Computed values

Task: estimate the ωB97X-D3(BJ) result for the homogeneous gas reaction in which CuI and AlH(CH3)2 swap ligands to yield CuH and Al(CH3)2I.
Answer: r_Cu–H (new bond in product 1) 1.49 Å, Mayer bond index for the Cu-H bond formed in the first product 1.02, Hirshfeld charge q(Cu) in the first product 0.20 e, r(Al–I) for the bond formed in the second product 2.47 Å, Mayer bond order of the second product's new aluminum–iodine bond 1.13 and Hirshfeld charge of the aluminum atom in the second product 0.53 e